When C24H20N2O6 (P-1) is calculated with r²SCAN+rVV10, the electron density of states mass is 14 m_e, the effective density of conduction states at 300 K is 1.3e+21 per cm³, the distance to the next conduction band is 0.84 eV, the hole mass is 15 m_e, the hole density of states mass is 11 m_e and the effective density of valence states at 300 K is 9.1e+20 per cm³.